compound  symmetry  system  functional  remark  result
ScCrO3  R-3  (11-20) surface, on: cation  r²SCAN  with the H2O split  E$_{ads}$(H$_2$O) on a metal or metalloid ion -2.45 eV; H$_2$O adsorption energy minus NH$_3$ adsorption energy on a metal/metalloid cation -0.78 eV
Ge1 O5 Pb3(101) surface  P2$_1$, monoclinic  -  r²SCAN  -  E$_{ads}$(H$_2$O) on a metal or metalloid ion -0.72 eV; E$_{ads}$(NH$_3$) on a metal or metalloid ion -0.65 eV; H$_2$O adsorption energy minus NH$_3$ adsorption energy on a metal/metalloid cation -0.08 eV
BaB2O4  R3c  (01-12) surface  r²SCAN  -  E$_{ads}$(H$_2$O) on a metal or metalloid ion -1.15 eV; E$_{ads}$(NH$_3$) on a metal or metalloid ion -0.82 eV; H$_2$O adsorption energy minus NH$_3$ adsorption energy on a metal/metalloid cation -0.32 eV
ecandrewsite (ZnTiO$_3$)  -  (01-12)-oriented surface, on: cation  r²SCAN  with the H2O split  E$_{ads}$(H$_2$O) on a metal or metalloid ion -1.38 eV; CO adsorption energy minus H$_2$O adsorption energy on a metal/metalloid cation 0.91 eV
ErAlGeO5  Pbam  (201) surface  r²SCAN  with the H2O split  E$_{ads}$(H$_2$O) on a metal or metalloid ion -1.50 eV; H$_2$O adsorption energy minus NH$_3$ adsorption energy on a metal/metalloid cation -0.23 eV
Ba5Co5O14  C2  (100) surface  r2SCAN+U  with the H2O split  E$_{ads}$(H$_2$O) on a metal or metalloid ion -0.98 eV; H$_2$O adsorption energy minus NH$_3$ adsorption energy on a metal/metalloid cation -0.31 eV
Pb2V3O9  Cc  (010) surface  r2SCAN+U  -  E$_{ads}$(H$_2$O) on a metal or metalloid ion -0.93 eV
As2 Mg1 O6(10-12) surface  P-31m, trigonal  -  r²SCAN  -  E$_{ads}$(H$_2$O) on a metal or metalloid ion -1.20 eV; E$_{ads}$(CO) on a metal or metalloid ion -0.49 eV; CO adsorption energy minus H$_2$O adsorption energy on a metal/metalloid cation 0.71 eV
Mg3 Mn1 O4(100) surface  I4/mmm, tetragonal  -  r2SCAN+U  -  E$_{ads}$(H$_2$O) on a metal or metalloid ion -0.65 eV; E$_{ads}$(NH$_3$) on a metal or metalloid ion -0.64 eV; H$_2$O adsorption energy minus NH$_3$ adsorption energy on a metal/metalloid cation -0.02 eV
ZnCrO4  Cmcm  (112) surface  r²SCAN  -  E$_{ads}$(H$_2$O) on a metal or metalloid ion -0.82 eV; E$_{ads}$(CO) on a metal or metalloid ion -0.27 eV; CO adsorption energy minus H$_2$O adsorption energy on a metal/metalloid cation 0.55 eV
Ni1 O4 W1(010) surface  P2/c, monoclinic  on: cation, u: Ni 0  r2SCAN+U with 0 eV on Ni  -  E$_{ads}$(H$_2$O) on a metal or metalloid ion -0.99 eV; E$_{ads}$(NH$_3$) on a metal or metalloid ion -1.25 eV; H$_2$O adsorption energy minus NH$_3$ adsorption energy on a metal/metalloid cation 0.26 eV
pyrochlore Mn$_2$In$_2$O$_7$(211) surface  -  -  r²SCAN  with the H2O split  E$_{ads}$(H$_2$O) on a metal or metalloid ion -2.11 eV; H$_2$O adsorption energy minus NH$_3$ adsorption energy on a metal/metalloid cation -0.55 eV
Ba3Sc2WO9  P-3m1  (01-11) surface, on: cation  r²SCAN  with the H2O split  E$_{ads}$(H$_2$O) on a metal or metalloid ion -1.56 eV; H$_2$O adsorption energy minus NH$_3$ adsorption energy on a metal/metalloid cation -0.52 eV
CaMn4O8  P-1  (011) surface  r²SCAN  -  E$_{ads}$(H$_2$O) on a metal or metalloid ion -1.01 eV; E$_{ads}$(NH$_3$) on a metal or metalloid ion -0.97 eV; H$_2$O adsorption energy minus NH$_3$ adsorption energy on a metal/metalloid cation -0.05 eV
Gd2 O6 Te1(120) surface  P2$_1$2$_1$2$_1$, orthorhombic  -  r²SCAN  -  E$_{ads}$(H$_2$O) on a metal or metalloid ion -1.59 eV; E$_{ads}$(NH$_3$) on a metal or metalloid ion -1.47 eV; H$_2$O adsorption energy minus NH$_3$ adsorption energy on a metal/metalloid cation -0.13 eV
Fe10 O20 Pb3 Sn1(100) surface  C2/m, monoclinic  on: cation  r2SCAN+U  with the H2O split  E$_{ads}$(H$_2$O) on a metal or metalloid ion -1.48 eV; CO adsorption energy minus H$_2$O adsorption energy on a metal/metalloid cation 1.15 eV
Nd1 O3 V1(112) surface  P2$_1$/m, monoclinic  -  r2SCAN+U  with the H2O split  E$_{ads}$(H$_2$O) on a metal or metalloid ion -1.80 eV; H$_2$O adsorption energy minus NH$_3$ adsorption energy on a metal/metalloid cation -0.53 eV
BaB2S3O13  Pnma  (010) surface  r²SCAN  -  E$_{ads}$(H$_2$O) on a metal or metalloid ion -0.81 eV; E$_{ads}$(NH$_3$) on a metal or metalloid ion -0.86 eV; H$_2$O adsorption energy minus NH$_3$ adsorption energy on a metal/metalloid cation 0.06 eV
Ca3 In2 O6(001) surface  Pmc2$_1$, orthorhombic  -  r²SCAN  with the H2O split  E$_{ads}$(H$_2$O) on a metal or metalloid ion -2.67 eV
normal spinel ZnFe$_2$O$_4$(110) surface  -  on: cation  r2SCAN+U  with the H2O split  E$_{ads}$(H$_2$O) on a metal or metalloid ion -1.92 eV; H$_2$O adsorption energy minus NH$_3$ adsorption energy on a metal/metalloid cation -0.27 eV
MgV4O10  P-1  (01-1) surface  r2SCAN+U  -  E$_{ads}$(H$_2$O) on a metal or metalloid ion -1.16 eV; E$_{ads}$(NH$_3$) on a metal or metalloid ion -1.34 eV; H$_2$O adsorption energy minus NH$_3$ adsorption energy on a metal/metalloid cation 0.18 eV
Mg1 O6 Ti3(2-1-16) surface  R-3, rhombohedral  -  r2SCAN+U  -  E$_{ads}$(H$_2$O) on a metal or metalloid ion -1.45 eV; E$_{ads}$(CO) on a metal or metalloid ion -0.86 eV; CO adsorption energy minus H$_2$O adsorption energy on a metal/metalloid cation 0.59 eV
Ca2CrWO6  P21/c  (010) surface  r2SCAN+U  -  E$_{ads}$(H$_2$O) on a metal or metalloid ion -1.38 eV; E$_{ads}$(CO) on a metal or metalloid ion -1.08 eV; CO adsorption energy minus H$_2$O adsorption energy on a metal/metalloid cation 0.29 eV
spinel Fe$_2$GeO$_4$(001) surface  -  -  r2SCAN+U  -  E$_{ads}$(H$_2$O) on a metal or metalloid ion -0.68 eV; E$_{ads}$(NH$_3$) on a metal or metalloid ion -0.81 eV; H$_2$O adsorption energy minus NH$_3$ adsorption energy on a metal/metalloid cation 0.13 eV